Calculated properties

crystal & space group & functional & remark & bulk elastic modulus [GPa] & experiment \\
\hline
Ba2CN2BrCl & Cm & SevenNet-0+D3(BJ) (machine-learned potential) & - & 33 & - \\
MgSnTe2 & R-3m & PET-OMAD-S (machine-learned potential) & - & 45 & - \\
strontium hexafluorozirconate & Fm-3m & DFT-PBEsol & - & 51 & - \\
Mg6ZnO7 & Immm & PET-OMAD-S (machine-learned potential) & - & 170 & - \\
ordered NaLiS0.5Se0.5 & P4mm & DFT-PBEsol & - & 34 & - \\
In3PAs2 & Pmm2 & PET-OMat-S+D3(BJ) (machine-learned potential) & - & 57 & - \\
BaMgNF & P4/nmm & DFT-PBEsol & - & 66 & - \\
Cu2ZrSeS2 & Cm & PET-OMAD-S+D3(BJ) (machine-learned potential) & - & 67 & - \\
PbZn3SSe3 & Cm & DFT-PBEsol & - & 42 & - \\
Ca2TeI2 & R-3m & rVV10 & - & 21 & - \\
Y2HfInN & P4/mmm & SevenNet-0 (machine-learned potential) & - & 90 & - \\
Ta3W2Cu & P4/mmm & HSEsol & - & 232 & - \\
BaP2B2O7 & R-3m & PET-OMAD-S (machine-learned potential) & - & 107 & - \\
HfFeIrIn & F-43m & PET-OMat-S (machine-learned potential) & - & 168 & - \\
TaAsO5 & P4/nmm & DFT-PBEsol & - & 138 & - \\
zinc-blende aluminum arsenide & - & PET-OMAD-S (machine-learned potential) & - & 68 & bulk modulus 78.1 GPa \\
SrPtTeO6 & P312 & MACE-MPA-0 (machine-learned potential) & - & 94 & - \\
Sc2GaAl3N6 & P3m1 & PET-MAD-S 1.6 (machine-learned potential) & - & 234 & - \\
NbWHfC3 & P3m1 & DFT-HSE06 & - & 220 & - \\
ordered Ba0.5Sr0.5In0.25Ga0.75Al & I4mm & DFT-PBEsol & - & 35 & - \\
Li2MgGeSe3S & P1 & DFT-PBEsol & - & 36 & - \\
MnW3B8 & Fmmm & MACE-MPA-0 (machine-learned potential) & not the ground state & 219 & - \\
GaAl2As3 & C2221 & DFT-PBEsol & - & 71 & - \\
Zn4Pb2Se4TeS & Cm & DFT-PBEsol & - & 28 & - \\
PoTeCl2 & C2/m & DFT (LDA) & - & 27 & - \\
VW2Mo5 & I4/mmm & DFT-HSE06 & - & 288 & - \\
Ca2Rh3Cd & R-3m & DFT-PBEsol & - & 113 & - \\
BaMgZnGa2 & I-4m2 & DFT-HSE06 & - & 43 & - \\
K2TiWN4 & I-4 & DFT-PBEsol & - & 59 & - \\
TaAu2 & P6/mmm & DFT-PBEsol & - & 218 & - \\
Ag5SnSb & P4/mmm & DFT-HSE06 & - & 70 & - \\
W2RuCuAl8 & P312 & MACE-MPA-0 (machine-learned potential) & - & 141 & - \\